TiSi2 (titanium disilicide) (space group Cmcm), neutral vacancy on the Ti sublattice, removed Ti referred to the pure element by RPBE on rescaled r²SCAN geometries (remark: not checked against measurements) => formation energy 2.6 eV
adsorbed CCHCHCC on Sc–Si-terminated ScSi(010) (lattice constants ordered c < a < b) by RPBE//rev-vdW-DF2 (remark: the same calculation in rev-vdW-DF2 missed its lab check) => formation energy (against CH4(g) and H2(g)) 8.26 eV
a-SiCN:H with 21 at.% H (modeled as Si46N32C26H28), one Ar atom by r²SCAN+rVV10 (remark: not checked against measurements; the glass is a bond-switching model) => solution energy at the lowest site (from the free gas, negative if bound, median over 5 cells) -0.18 eV, solution energy at the lowest site with zero-point energy (from the free gas, negative if bound, median over 5 cells) -0.16 eV
gas-phase dissociation GaBr3(PMe3) → GaBr2(PMe3) + Br by r²SCAN-D4//ωB97X-D3(BJ) (remark: not checked against measurements) => bond dissociation energy at 0 K 3.81 eV
clean Si(001)-2×1 at an in-plane strain of −3.0%, neutral Sn atom on Si's site, 2.22 nm² cell by HSE06-D3(BJ)//r²SCAN+rVV10 (remark: r2SCAN+rVV10 missed its lab check) => segregation energy from the ninth atomic layer to the top atomic layer (negative if favourable) -1.10 eV, segregation energy from the ninth atomic layer to the second atomic layer (negative if favourable) -0.27 eV, segregation energy from the ninth atomic layer to the third atomic layer (between the dimer rows) (negative if favourable) -0.27 eV, segregation energy from the ninth atomic layer to the third atomic layer (under a dimer row) (negative if favourable) -0.08 eV, segregation energy from the ninth atomic layer to the fourth atomic layer (between the dimer rows) (negative if favourable) -0.25 eV, segregation energy from the ninth atomic layer to the fourth atomic layer (under a dimer row) (negative if favourable) 0.13 eV
surface reaction WF6* + B* ⟶ WF5* + BF* on the W(110) slab by harmonic transition-state theory on optB88-vdW//rev-vdW-DF2 (remark: the same calculation in rev-vdW-DF2 missed its lab check on barriers; an adsorbed state has a lower form, perhaps behind a barrier; DFT didn't follow the whole path) => log10 of the forward rate constant in s⁻¹ (200 °C, per site at unit coverages) 5.6, log10 of the forward rate constant in s⁻¹ (300 °C, per site at unit coverages) 6.7, log10 of the forward rate constant in s⁻¹ (400 °C, per site at unit coverages) 7.5
free-standing GeO2 in the rutile structure (P42/mnm, (110) slab, thickness = 4 cation layers), 2×1 cell, with 5 H2O taken up on each face per 36 Å² cell by LDA on r²SCAN+rVV10 geometries (remark: not checked against measurements) => energy relative to the bulk rutile (P42/mnm) phase and free H2O at 0 K -475.7 meV per cation
HfO2 (polar orthorhombic, Pca2_1) co-doped with Al on 6.25% and Ce on 3.12% of cation sites, with charge-compensating vacancies on 1.56% of the O sublattice, stress-free, one quasi-random Hf29Al2CeO63 cell, single domain, axis 1 the long one and 3 along the polarization as counted from fluorite by LDA (remark: not checked against measurements) => piezoelectric constant d33 -3.6 pm/V, piezoelectric constant d31 -0.8 pm/V, piezoelectric constant d32 -2.4 pm/V, piezoelectric constant d15 -1.0 pm/V, piezoelectric constant d24 9.7 pm/V, piezoelectric constant d33,f of a clamped film (along c) -4.64 pm/V
gas-phase dissociative electron attachment e⁻ + BaMe2 → BaMe⁻ + CH3 by PBE0-D3(BJ)//ωB97X-D3(BJ) (remark: not checked against measurements) => thermochemical threshold energy at 0 K 1.24 eV
gas-phase ion-pair formation e⁻ + SnEt → Sn⁻ + C2H5⁺ + e⁻ by PBE0-D3(BJ)//ωB97X-D3(BJ) (remark: not checked against measurements) => thermochemical threshold energy at 0 K 8.91 eV
bare (010) surface of NiSi (space group Pnma, b < a and b < c), C atom (in C2H3O; bonded to O and C, and to Si and Ni of the surface) of reacted acetic acid (split into C2H3O (on Ni and Si) and OH (on Si)), coverage 0.89 per nm² by r²SCAN ΔSCF on r²SCAN+rVV10 geometries (remark: not checked against measurements; the thin slab distorts; the surface is metastable, as it has a lower form; other products may be lower) => core-level C 1s binding-energy shift (relative to C bonded to 2 O and C in gaseous AcOH, after adding the adsorbate-free surface's work function) -6.20 eV, initial-state part of the C 1s shift (relative to C bonded to 2 O and C in gaseous AcOH, after adding the adsorbate-free surface's work function) -1.14 eV, final-state (screening) part of the C 1s shift (relative to C bonded to 2 O and C in gaseous AcOH, after adding the adsorbate-free surface's work function) -5.06 eV
Rh (space group Fm-3m), free-standing 0.22 nm thick (111) film, 1 atomic layer, 300 K, current along [1-21] by r2SCAN (remark: not checked against measurements; magnetic here, unlike the bulk, perhaps spuriously) => ballistic conductance per width (Fermi level shifted by -0.2 eV) 8.98 G₀/nm, ballistic conductance per width (Fermi level shifted by -0.1 eV) 9.00 G₀/nm, ballistic conductance per width (Fermi level shifted by +0.1 eV) 9.09 G₀/nm, ballistic conductance per width (Fermi level shifted by +0.2 eV) 8.97 G₀/nm
Al substituting for Cu at the coincidence interface of Al-terminated θ-CuAl2(001) with TiN(001), one antisite atom per 0.72 nm², matched at 1:4 surface cells, rotated by 0°, TiN strained by 0.3% and 0.3% by RPBE (remark: the same calculation in r2SCAN missed its lab check; an idealized interface, with no sites tried inside the TiN) => Rice-Wang change in the work of separation per antisite atom (negative if embrittling) (antisite atom on the CuAl2 fracture surface) -0.24 eV
MoCl5(ads) on hex. MoSi2(10-11) (Si-term.) by detailed balance with unit sticking on RPBE//rev-vdW-DF2 (remark: the same calculation in rev-vdW-DF2 missed its lab check on binding energies; the surface itself rearranges) => log10 of the desorption rate constant in s⁻¹ (200 °C) 7.7, log10 of the desorption rate constant in s⁻¹ (300 °C) 9.6, log10 of the desorption rate constant in s⁻¹ (400 °C) 10.9
α-aluminium oxide (space group R-3c), Br-for-O substitution, net spin 0 μB at charge +1 and 1 μB at charge 0 by HSE06 (remark: one charge is never the lowest (negative U); such energies were too low in their lab check) => vertical photoionization energy (electron release from charge 0) 3.20 eV, vertical emission energy if radiative (hole capture at charge 0) 4.92 eV
non-polar orthorhombic (Pbcn) Hf0.5Zr0.5O2 with Ti on 6.25% of the cation sites, clamped to the polar phase's (001) plane at -3% biaxial strain, in its own lowest orientation, one quasi-random Hf15Zr15Ti2O64 cell by r²SCAN+rVV10 => mean Bader charge of Ti 2.38 e, mean Bader charge of Hf 2.73 e, mean Bader charge of Zr 2.70 e, mean Bader charge of O -1.35 e
Co(PF3)2* → Co(PF3)* + PF3* on Co/Si-terminated CoSi(100) by rev-vdW-DF2 (remark: this method puts whole depositions too far uphill; a bond is so stretched that an adsorbate may be little more than its pieces) => reaction energy (each species adsorbed separately) -0.04 eV
amorphous indium-zinc oxide (1:3 In:Zn), O atom (bonded to 1 In and 3 Zn; 3.80 Å from the defect) at an O vacancy holding two H (charge +2; as one H on metal and a hydroxyl; the missing O was bonded to 1 In and 3 Zn; nearest metals Zn at 2.0 Å, Zn at 2.3 Å, Zn at 2.4 Å, In at 2.4 Å and Zn at 3.2 Å) by r2SCAN (remark: such values missed their lab check; a learned potential made the glass) => quadrupole coupling C_Q of ¹⁷O 3.32 MHz, field-gradient asymmetry η 0.45
alpha-quartz SiO2 (space group P3221), B on Si's site next to a vacancy of O, net spin 1 μB at charge 0 and 0 μB at charge -1 by HISS + one-dimensional multiphonon theory with HSE06 coupling (remark: the pair isn't bound at some charges; one vibration describes it poorly; near or past the s-wave limit, so it only shows fast capture; depends on where the coupling is taken; such values missed their lab check badly, and real capture can be far faster) => direct multiphonon capture cross-section at 300 K (electron capture at charge 0) 2.9e-15 cm²
gas-phase reaction Cd(NMe2)2 → CdH(NMe2) + MeN=CH2 by transition-state theory on ωB97M-V//PBE0-D3(BJ) (remark: not checked against measurements) => log10 of the high-pressure rate constant in s⁻¹ (200 °C) -6.1, log10 of the high-pressure rate constant in s⁻¹ (300 °C) -2.7, log10 of the high-pressure rate constant in s⁻¹ (400 °C) -0.3
interstitial O in a stack of amorphous SiO2 between Mo(110) electrodes with 1.8 more O per nm², 3.3 Å inside the electrode from interface 1, 8.9×10¹³ per cm² by r2SCAN (remark: one site in one model; includes a wider rearrangement of the stack; not checked against measurements) => formation energy at the electrode's Fermi level (against O2 molecules) -0.97 eV
Zn(C2H5)2Cl on Ru(0001) by rev-vdW-DF2 => shortest bond from adsorbate Zn to surface Ru 2.50 Å, shortest bond from adsorbate C to surface Ru 2.31 Å, shortest bond from adsorbate Cl to surface Ru 2.58 Å, Zn-C bond length within the adsorbate 2.25 Å, C-C bond length within the adsorbate 1.52 Å, Zn-Cl bond length within the adsorbate 2.27 Å
InGaZnO4 (indium gallium zinc oxide) (space group P2/m), vacancy on the In sublattice, Ga and Zn ordered in rows, charge -2, spin 1/2, on the In site with 6 O at a mean 2.19 Å, about Cs symmetry, nucleus: Ga with 5 O at 1.87 to 2.17 Å, 4.8 Å from the atom with the most spin, mean of 2 alike by HSE06 (remark: the isotropic part lacks core polarization) => principal ⁶⁹Ga hyperfine value (smallest in size) -2.53 MHz, principal ⁶⁹Ga hyperfine value (middle in size) -3.12 MHz, principal ⁶⁹Ga hyperfine value (largest in size) -3.17 MHz
the gas-phase dissociation NbF5(OH2)⁺ (rearranged) → NbF4(OH2) + F⁺ by ωB97M-V//ωB97X-D3(BJ) (remark: not checked against measurements) => dissociation energy at 0 K 11.03 eV
bare Cu(100) surface, ordered monolayer of the amine C18H39N (R-NH2 → RNH2*, R = octadecyl), 5.26 molecules per nm², 2 per cell by BEEF-vdW on rev-vdW-DF2 geometries (remark: this kind of calculation missed its lab check; such changes were mostly too negative; not every molecule is bonded to the surface) => change in work function on coating -2.10 eV
clean Si-Co-Si trilayer-terminated CoSi2(111), C atom (bonded to 3 H and N; one of 4 alike) of intact adsorbed Zr(NEtMe)4, coverage 0.91 per nm² by r²SCAN ΔSCF on r²SCAN+rVV10 geometries (remark: not checked against measurements) => core-level C 1s binding-energy shift (relative to C bonded to 3 H and N in gaseous Zr(NEtMe)4, after adding the adsorbate-free surface's work function) -0.22 eV, initial-state part of the C 1s shift (relative to C bonded to 3 H and N in gaseous Zr(NEtMe)4, after adding the adsorbate-free surface's work function) 1.77 eV, final-state (screening) part of the C 1s shift (relative to C bonded to 3 H and N in gaseous Zr(NEtMe)4, after adding the adsorbate-free surface's work function) -1.99 eV
cubic indium(III) phosphide (space group F-43m), Ta at an interstitial site by DD-RSH-CAM (remark: a lower state may be missing; a charge may not be stable; this method missed its lab check) => highest stable charge 5 e
amorphous gallium-zinc oxide (1:5 Ga:Zn), O atom (neighbours Ga at 1.84 Å (which has 3 O), Ga at 1.87 Å (4 O), Zn at 1.97 Å (4 O); 3.18 Å from the defect) at an O vacancy holding one H (charge 0; as H on metal; the missing O was bonded to 1 Ga and 2 Zn; nearest metals Zn at 1.8 Å, Zn at 2.1 Å, Zn at 2.7 Å, Zn at 2.8 Å and Ga at 2.8 Å) by HSE06 on r²SCAN geometries (remark: a learned potential made the glass; the structure isn't a minimum in HSE06; this form is never the stable one in HSE06) => net s spin on the atom (in its PAW sphere) 0.007 electrons, net p spin on the atom (in its PAW sphere) 0.079 electrons
gaseous Mo(O)Me, name: methyloxomolybdenum by r²SCAN-D4//ωB97X-D3(BJ) (remark: not checked against measurements; a ground state's spin is unsure) => adiabatic electron affinity 0.87 eV, anion vertical detachment energy 0.85 eV
bare Mo(110), Cl atom (bonded to 3 Mo of the surface; one of 4 alike) of reacted SnCl4 (split into Sn (on Mo) and 4 × Cl (on Mo)), coverage 0.89 per nm² by PBEsol ΔSCF on r²SCAN+rVV10 geometries (remark: its lab check passed, but had no case like this; other products may be lower) => core-level Cl 2p3/2 binding energy (from the Fermi level, calibrated to one measured line) 199.43 eV
Ta6 Zn7 (space group R-3m) by rev-vdW-DF2 => volume 15 Å³/atom
regular O atom near the amorphous Al2O3/bixbyite In2O3(001) interface, 0.0 Å into the amorphous Al2O3 from interface 2, total charge +1, reaction: O-H → H on another O, sought towards the channel's middle by r2SCAN (remark: one path at one site in one model; the products have a lower arrangement; only H's modes are counted; not checked against measurements) => zero-point correction to the forward barrier (with hydrogen) -0.137 eV, zero-point correction to the forward barrier (with deuterium) -0.097 eV, zero-point correction to the reverse barrier (with hydrogen) -0.137 eV, zero-point correction to the reverse barrier (with deuterium) -0.097 eV, zero-point correction to the reaction energy (with hydrogen) 0.000 eV, zero-point correction to the reaction energy (with deuterium) 0.000 eV